| crystal | functional | remark | thermochemical threshold energy at 0 K [eV] |
|---|---|---|---|
| gas-phase reaction e + SnOF2 → SnF2 + O⁺ + 2e | r²SCAN-D4//ωB97X-D3(BJ) | not checked against measurements | 15.77 |